Compound; Symmetry; Theory; Volume per atom [Å³/atom]
RbCr3O6; C2/m; r²SCAN; 12.1
KCr(SeO4)2; C2/m; r²SCAN; 14.6